Calculated properties

Compound	Case	Method	Remark	Result
clean α-Al₂O₃(11̄02)	surface Al atom (bonded to 5 O, and to O of the adsorbate; 0.2 Å below the adsorbate-free surface's top heavy atom) beside intact adsorbed EtOH, 0.82 nm⁻² coverage	PBEsol ΔSCF on r2SCAN+rVV10 geometries	its calibration, in a metal, may not carry over	Al 2p3/2 core ionization energy (relative to the vacuum level of the surface with no adsorbate, calibrated using one experimental peak) 79.08 eV
Al(111) (clean surface)	surface Al atom (bonded to 4 Al, and to Cl and W of the adsorbate; 1.2 Å above the adsorbate-free surface's top heavy atom) beside the adsorbed product of the step WCl4* → WCl3* + Cl* (earlier: WCl5 dissociates at its bond to Cl), 0.91 nm⁻² coverage	r2SCAN ΔSCF on r2SCAN+rVV10 geometries	its lab check passed, but had no case like this; the product may have lower forms	E_B(Al 2p3/2) (E_F = 0, calibrated to one experimental line) 72.68 eV; XPS chemical shift of Al 2p3/2 from the substrate component 0.03 eV; initial-state contribution to the substrate-referenced aluminum 2p3/2 binding-energy shift -0.07 eV; final-state contribution to the Al 2p3/2 core-level shift relative to the substrate peak 0.10 eV